DFT results

1. clean α-Al2O3(1-102) surface, surface Al atom (bonded to 6 O; 1.7 Å below the surface's top heavy atom; one of 10 alike): HSE06 ΔSCF on r2SCAN+rVV10 geometries (remark: its calibration, in a metal, may not carry over) aluminum 2p3/2 ionisation energy referred to the vacuum level and calibrated against one measured line 79.26 eV